Calculated properties

We ran HISS on silicon on the hafnium site in monoclinic hafnia (M$_{tot}$ = 1 μ_B at q = +1, M$_{tot}$ = 0 μ_B at q = 0) (remark: this method missed its lab check) and found that its transition level above valence band (+1/0) is 1.11 eV and its transition level below conduction band (+1/0) is 5.47 eV.